First-principles data

formula & symmetry & theory & result \\
\hline
MnSeO3 & P21/c & hybrid DFT (HSE06) & calculated E$_{g}$ (direct) 4.34 eV \\
V$_{2}$SiO$_{5}$ & Fddd, No. 70 & r²SCAN+U & largest magnetic moment from the spin density integrated over an atomic sphere 1.48 μB; avg. spin splitting (VBM − 1 eV to VBM) 0.044 eV; average spin splitting within 1 eV above the conduction band minimum 0.021 eV; altermagnetic stabilisation energy, min E$_{other}$ − min E$_{AM}$ 0.6 meV per magnetic atom \\